DFT results

| formula | system | method | remark | result |
|---|---|---|---|---|
| amorphous InGaZnO4 (cooled at 270 K/ps) | metal with a share of the trapped electrons at interstitial H (charge -1; with two electrons trapped on metals) | r²SCAN | such values missed their lab check; a learned potential made the glass; most sites may ionize in a larger cell; some sites include a lasting rearrangement of the glass; most sites are probably less stable than at charge +1 | absolute ⁶⁷Zn C_Q (mean of 7 sites where that metal is Zn) 21.2 MHz; ⁶⁷Zn C_Q magnitude (min of 7 Zn sites) 10.4 MHz; maximum absolute nuclear quadrupole coupling constant C_Q of zinc-67 among 7 sites where that atom is zinc 29.0 MHz; 1σ variation over 7 Zn sites in the unsigned ⁶⁷Zn NMR quadrupolar coupling C_Q 6.2 MHz |
| amorphous In-Ga-Zn-O (In:Ga:Zn = 5:1:3) | metal with a share of the trapped electrons at an O vacancy (charge 0) | HSE06 on r²SCAN geometries | such values missed their lab check; a learned potential made the glass; some sites may ionize in a larger cell | absolute ⁶⁷Zn C_Q (mean of 5 sites where that metal is Zn) 24.3 MHz; ⁶⁷Zn C_Q magnitude (min of 5 Zn sites) 10.7 MHz; maximum absolute nuclear quadrupole coupling constant C_Q of zinc-67 among 5 sites where that atom is zinc 31.4 MHz; 1σ variation over 5 Zn sites in the unsigned ⁶⁷Zn NMR quadrupolar coupling C_Q 8.7 MHz |